## AlOCl [Pmmn, #59], F_O, 1 of 8 replaced
r2SCAN+D3(BJ) results
lattice constant a: 3.166 Å
lattice constant b: 3.519 Å
lattice constant c: 8.121 Å
mean distance from the doped site to its 4 nearest neighbours: 2.226 Å
change in volume per atom: 3.164 %